Computed values

SiCl4 adsorbed on Co/Si-terminated CoSi(100) precovered with 3.4 CO per nm², 1.17 nm² cell by rev-vdW-DF2 -> d_min(Cl–Co), adsorbate Cl to surface Co 2.38 angstrom, longest Cl-Si bond length in the adsorbate 2.09 angstrom